First-principles data

When a surface Mo atom (bonded to 10 Mo, and to C of the adsorbate; level with the adsorbate-free surface's top heavy atom; one of 2 alike) beside the adsorbed product of the step InMe3 → InMe2* + Me* on clean (110) surface of molybdenum (coverage = 0.89/nm2) is calculated with r2SCAN+rVV10 (remark: the product may have lower forms), the lower end of the Mo–Mo bond-length range is 2.64 angstrom, the longest Mo-Mo bond distance is 3.20 angstrom and the Mo(surface)-C(adsorbate) bond distance is 2.28 angstrom.